DFT results

| Crystal | Space group | System | Theory | Result |
|---|---|---|---|---|
| T2-V5B2Si | - | +1.2% uniaxial strain along [100] | r2SCAN+rVV10 | density of states within about 0.4 eV of the Fermi level 0.435 states/eV per atom |
| titanium tin telluride TiSn2Te6 | P-3m1, #164 | - | optB88-vdW | volume 32.2 Å³/atom |